DFT results

ZB InP, Sr_{In}, defect charge of -1 | HSE06 (partly with r2SCAN force constants) + T-matrix (remark: not checked against measurements; the defect's scattering is probably a little low; a charged defect's resonance can depend on the cell's size) | lowest resonant phonon-scattering frequency (sharp or broad, from the scattering phase shifts) 1.4 THz
cubic BP, F_{P}, spin-1/2 defect with net charge +1, F in an off-center position | HSE06 (partly with r2SCAN force constants) + T-matrix (remark: not checked against measurements; leaves out scattering by the defect's spin or reorientation; from a small supercell, whose images affect the defect strongly) | lowest resonant phonon-scattering frequency (sharp or broad, from the scattering phase shifts) 4.1 THz
zinc blende SiC, Zn_{C}, q = +4, Zn displaced from the lattice site on relaxation, similar to a vacancy–interstitial complex | PBEsol (partly with r2SCAN force constants) + T-matrix (remark: not checked against measurements; the defect's scattering is probably a little low; a charged defect's resonance can depend on the cell's size; from a small supercell, whose images affect the defect strongly) | lowest resonant phonon-scattering frequency (sharp or broad, from the scattering phase shifts) 3.2 THz
tetragonal rutile SnO2, Ge_{Sn}, charge state q = 0 | HSE06 (partly with r2SCAN force constants) + T-matrix (remark: not checked against measurements) | lowest resonant phonon-scattering frequency (sharp or broad, from the scattering phase shifts) 4.2 THz
bixbyite In2O3 in Ia-3, Ba_{In}, In(S6) site, q = -1 | r2SCAN + T-matrix (remark: not checked against measurements; the defect's scattering is probably a little low; a charged defect's resonance can depend on the cell's size) | lowest resonant phonon-scattering frequency (sharp or broad, from the scattering phase shifts) 1.3 THz
diamond cubic Si in Fd-3m, Fe_{Si}, charge state -1, 1 unpaired electron | HSE06 (partly with r2SCAN force constants) + T-matrix (remark: not checked against measurements; leaves out scattering by the defect's spin or reorientation; rough, as its electronic state depends on the k-points) | lowest resonant phonon-scattering frequency (sharp or broad, from the scattering phase shifts) 1.8 THz
monoclinic HfO2 in P21/c, Y on Hf's site, charge -1 | PBEsol (partly with r2SCAN force constants) + T-matrix (remark: not checked against measurements; the defect's scattering is probably a little low; a charged defect's resonance can depend on the cell's size; the host's anharmonic force constants fit less well than usual) | lowest resonant phonon-scattering frequency (sharp or broad, from the scattering phase shifts) 7.8 THz
BN in F-43m, As on B's site, charge +2 | r2SCAN + T-matrix (remark: not checked against measurements; the defect's scattering is probably a little low; a charged defect's resonance can depend on the cell's size) | lowest resonant phonon-scattering frequency (sharp or broad, from the scattering phase shifts) 8.3 THz